Calculated properties

At the DD-r²SCANH level, CaMgSi$_2$O$_6$ diopside shows a calculated band gap of 9.12 eV.

At the r²SCAN+rVV10 level, Cs$_2$BaS$_2$ in R$\bar{3}$m, No. 166 shows a calculated E$_g$ (direct) of 2.34 eV.